DFT (PBE) run on B₄HfMg (Pmmm, orthorhombic), neutral B vacancy (V(B)) (site 1 of 2), 24-atom supercell, elemental reference states (remark: doubtful: it includes the strain energy of another functional's geometry) finished: formation energy = 2.64 eV
DFT (PBE) run on C₂SiTa (P6₃mc, hexagonal), Al on the Si site (Al(Si)), substituted fraction x = 1/8 finished: lattice constant a = 3.237 Å, lattice constant c = 11.05 Å, mean distance from the doped site to its 4 nearest neighbours = 2.041 Å, change in volume per atom = 0.858 %
DFT-LDA run on CdMgP₄Sn₂ (I4̄, tetragonal), Sb on the Cd site (Sb(Cd)), substituted fraction x = 1/4 (remark: doubtful: it includes the strain energy of another functional's geometry) finished: substitution energy = 2.40 eV
DFT-LDA run on KNaLi6Pb2O8 (P1) finished: mean electron effective mass = 0.42 electron masses
HSE06@PBE run on CdTe, (110) surface plane, 9.2 Å thick finished: computed smallest direct gap = 2.144 eV [lab value: bulk CdTe (F-43m): band gap 1.45 eV (bulk)]
PET-OMat-S (machine-learned potential) run on CGe₃Si₄ (R3m, rhombohedral), neutral Si vacancy (V(Si)) (site 3 of 4), 32-atom supercell, elemental reference states finished: formation energy = 1.35 eV
r2SCAN0 run on ordered Ge₀.₅Si₂.₅N₄ (Pm, monoclinic) finished: computed widest gap near the Fermi level = 6.715 eV, computed gap between filled and empty levels = 6.715 eV
r2SCAN meta-GGA run on tetragonal O₃W (P4/ncc, tetragonal), N on the O site (N(O)) (next to 1 W), 4.17% N-doped finished: net spin moment of the cell = 1 μB
DFT-LDA run on GeLi₂Zn (F4̄3m, cubic), (110) surface plane, 4.3 Å thick (remark: doubtful) finished: work function = 3.02 eV
PBE+D3 run on Li2AgBr3 (C2/m) finished: formation energy = -1.33 eV per atom
DFT (PBEsol) run on InSn, (010)-cut slab, approximately 10 Å thick, {110} in cubic notation, with thallium replacing the outermost indium finished: computed band gap = 0.00 eV
DFT (PBEsol) run on As₂Fe₂K (I4/mmm, tetragonal), (101) surface plane, 3.6 Å thick finished: work function = 4.36 eV
DFT (PBEsol) run on CsCl-type AlIr, Sn on the Al site (Sn(Al)), substituted fraction x = 1/16 finished: lattice constant a = 3.010 Å, mean distance from the doped site to its 8 nearest neighbours = 2.655 Å, change in volume per atom = 1.952 %
r2SCAN meta-GGA run on Ba2TiPbO6 (P4mm), neutral F interstitial, 30-atom cell finished: largest shift of a host atom = 1.897 Å
HSE06 hybrid DFT run on N₅Sc₄Y (C2/m, monoclinic), (100) surface plane, 9.4 Å thick finished: electron affinity = 2.91 eV
PET-OMAD-S+D3(BJ) (machine-learned potential) run on MgSSeSn (R3m, rhombohedral), Al on the Mg site (Al(Mg)), substituted fraction x = 1/7 finished: substitution energy = 1.13 eV